formula, space group, method, result
Tl3Br2Cl, "Immm, no. 71", r2SCAN+rVV10, hole effective mass along the b axis 0.41 mₑ; mh* (∥ a) 0.45 mₑ; hole eff. mass (c direction) 0.47 mₑ
UCa3N4, "P2/c, no. 13", r2SCAN, hole effective mass along the b axis 5.5 mₑ; hole eff. mass (8° from ab-plane normal) 7.5 mₑ; hole eff. mass (8° from a) 18 mₑ